Simulation summary

PBEsol predicts that F diffusion along the Σ3 (111)[1-10] symmetric tilt grain boundary in fcc Ir (remark: the same calculation in r2SCAN missed its lab check) has a segregation energy from its most stable site in bulk Ir (negative if bound) of -0.27 eV.